Crystal & Symmetry & Case & Functional & Remark & Calculated E_gap [eV] \\
\hline
C5H10N2O5 & C2/c & at 1.5 GPa & HSE06+D3(BJ) & - & 6.32 \\
LaZrPd6 & P4/mmm & +1.5% uniaxial strain along [100] & HSE12s & - & 0.00 \\
Cu2ZnSnSe2Te2 & C2 & +2.25% uniaxial strain along [001] & HSE06 hybrid DFT & - & 0.54 \\
CuAgGeS3 & Cm & -2.25% biaxial strain in the (001) plane, other dimensions held & HSE06 hybrid DFT & - & 0.82 \\
Pb3Si & Pmma & - & HSE06 hybrid DFT & - & 0.00 \\
tetragonal Ga2In4Sb3As3 & No. 115 & - & HSE06 hybrid DFT & - & 0.16 \\
tetragonal Co3Cr & No. 139 & +1% biaxial strain in the (001) plane & mBEEF & doubtful & 0.00 \\
tetragonal W4VGe3 & No. 140 & +1.5% biaxial strain in the (001) plane & AM05 & - & 0.00 \\
TiMnIrSn & F-43m & - & PBE0 & - & 1.97 \\
monoclinic W3TaS5Se3 & No. 8 & -1% biaxial strain in the (100) plane & r2SCAN+D3(BJ) & - & 0.00 \\
orthorhombic ordered In0.8Ga0.2As0.2Sb0.8 & No. 44 & - & SOGGA & - & 0.00 \\
C10H2F4O2Te & P-1 & - & r2SCAN+rVV10 & - & 2.79 \\